tetragonal ScMgHf2 (P4mm) was studied in DFT (r2SCAN), where its net spin moment equals 0.0 μB per atom.

Within DFT (r2SCAN), orthorhombic TiNb4In (Cmmm) is found to have a V/N of 18 A^3/atom.

Ba6Mn5OS15 (C2221) was studied in DFT (r2SCAN), where its band gap pressure coefficient equals -9.0 meV/GPa, its computed derivative of the band gap with respect to ln V equals 0.45 eV, its computed volume deformation potential of the minimum direct band gap equals 0.91 eV, its volume scaling exponent of the magnetic moment equals 0.42 and its K equals 49.8 GPa.

monoclinic CrU2Se6 (P21/c) was studied in DFT (r2SCAN), where its saturation magnetic polarisation J_s equals 0.33 T and its DOS spin polarization at E_F equals 88 %.

triclinic BaCu(SeO4)2 (P-1) was studied in DFT (r2SCAN), where its 24 component of the elastic stiffness tensor in Voigt notation equals 3.6 GPa, its 25 component of the elastic stiffness tensor in Voigt notation equals -1.0 GPa, its 26 component of the elastic stiffness tensor in Voigt notation equals 1.7 GPa, its 34 component of the elastic stiffness tensor in Voigt notation equals -12.1 GPa, its 35 component of the elastic stiffness tensor in Voigt notation equals -4.5 GPa and its 36 component of the elastic stiffness tensor in Voigt notation equals 0.5 GPa.

Within DFT (r2SCAN), Sc7As2Te2 (Imm2) is found to have an occupation n_5s per Te atom of 1.7, an occupied Te 5s band center relative to the Fermi level of -12.76 eV, an occupation n_5p per Te atom of 4.6 and an occupied Te 5p band center relative to the Fermi level of -4.49 eV.

Within DFT (r2SCAN), tetragonal ScCuAg (I4mm) is found to have a bulk modulus K of 105 GPa.

orthorhombic HfTaCo (Ima2) was studied in DFT (r2SCAN), where its principal component of the electric field gradient at the hafnium site equals 18.9 ×10²¹ V/m², its Hf quadrupolar asymmetry parameter η_Q equals 0.31, its abs(C_Q) for Hf equals 1540 MHz, its highest-frequency Hf NQR line equals 327 MHz, its principal component of the electric field gradient at the tantalum site equals -17.4 ×10²¹ V/m² and its Ta quadrupolar asymmetry parameter η_Q equals 0.97.

FrAgPuSe3 (Cmcm) was studied in r2SCAN+rVV10, where its Ag–Se nearest-neighbor distance equals 2.59 Å, its Pu–Se nearest-neighbor distance equals 2.86 Å and its Fr–Se nearest-neighbor distance equals 3.67 Å.

Within DFT (r2SCAN), hexagonal Au2Ge3 (P63/mmc) is found to have an absorptive part ε_2 of the interband dielectric function averaged from 800 to 2500 nm of 62.

Mg3Au3Zn2 (Immm) was studied in DFT (r2SCAN), where its unscreened free-carrier plasma energy ħω_p equals 7.91 eV, its minimum unscreened plasma energy over polarizations equals 7.73 eV, its energy of the lowest plasmon mode equals 9.49 eV, its LSPR quality factor −ε′/ε″ (λ = 633 nm) equals 1.5, its absorptance averaged over the solar spectrum in the opaque limit equals 16 % and its T_vis of a 10 nm film equals 22 %.

Within DFT (r2SCAN), hexagonal ScRh6SiP3 (P-6) is found to have an unscreened free-carrier plasma energy ħω_p of 2.26 eV, a minimum unscreened plasma energy over polarizations of 2.02 eV, an energy of the lowest plasmon mode of 21.90 eV, an absorptance averaged over the solar spectrum in the opaque limit of 48 %, a T_vis of a 10 nm film of 21 % and a spectral width of the indefinite-permittivity range of 0.00 eV.